First-principles data

compound  system  theory  remark  result
non-crystalline HfO2 carrying 6.7 OH per nm² of surface  C atom (in C4H10Al; bonded to 2 H, C and Al; one of 2 alike) of the adsorbed product of the step O-H* + AlEt3 → O-AlEt2* + C2H6, adsorption density 0.84 nm⁻²  r²SCAN on r²SCAN+rVV10 geometries  one small patch, and a learned potential made the glass; the product may have lower forms  C Bader charge (ground state) -0.64 e; final-state Bader charge of C, including the core-hole charge -1.28 e; gain in QTAIM electron population of the adsorbate due to the core hole (exaggerates the charge transfer) 0.08; spread of the C 1s initial-state shifts across like atoms (highest minus lowest) 0.32 eV
(0001) face of ruthenium with 25% of its hcp hollows filled by oxygen in a 2×2 superstructure  surface Ru atom (bonded to O and 9 Ru, and to C of the adsorbate; 1.0 Å below the adsorbate-free surface's top heavy atom; one of 2 alike) beside reacted AlMe3 (split into C2H6Al (on O and Ru) and CH3 (on Ru)), adsorption density 0.99 nm⁻²  r²SCAN+rVV10  other products may be lower  internuclear distance of the ruthenium-oxygen bond 2.05 Å; smallest bond length d(Ru–Ru) 2.56 Å; longest Ru–Ru bond 2.88 Å; interatomic distance of the Ru-C bond (substrate to adsorbate) 2.24 Å